Computed values

2H-MoSe<sub>2</sub>, Mo antisite on the Se site, in the growth that favours it most / r²SCAN+rVV10 with HSE06 band edges / formation energy ΔE<sub>f</sub> with the Fermi level at the center of the bandgap: 3.63 eV
(103) ordered BeSe<sub>0.5</sub>S<sub>0.5</sub> surface (I-42d), a half layer of Be termination above Se and, on the other side, a half layer of Be termination above S / DFT-r2SCAN / surface energy γ̄ (mean of top and bottom surfaces): 0.91 J/m² / occupied surface-state energy relative to the VBM: 0.12 eV / offset of the empty surface band minimum below the bulk CBM: 0.13 eV / mean tensile surface stress τ (in-plane average): 0.6 N/m